Calculated properties

Crystal & Symmetry & System & Theory & Quantum efficiency η at λ = 470 nm [%] & Saturation photocurrent per unit area [A/cm²] \\
\hline
AsMgPSn & Pna2₁ & wavelength: 470, thickness: 500, diameter: 20, bias: 1.2, gap: HSE06, bands: semilocal & a photodiode's simulation (drift-diffusion, with HSE06's gap and AMSET on r²SCAN's bands) & 100 & 8573.3 \\